Simulation summary

Q: What does r²SCAN give for Ta at the symmetric [1-210] tilt grain boundary with (10-11) boundary plane in hcp Ru (segregation site: most compressed Ru, boundary area per solute atom = 0.66 nm²) (remark: this method missed its lab check)?
A: The segregation energy from a substitutional site in bulk Ru (negative if bound) is 0.20 eV.